Simulation summary

NbVO4 in Pmn21, No. 31, uniaxially strained by +2.25% along [010], zero transverse strain
functional: PBE
N(E) within ~0.4 eV of EF: 0.425 states/eV per atom
spin polarization near the Fermi level: 70.64 %
maximum local spin moment: 1.696 μ_B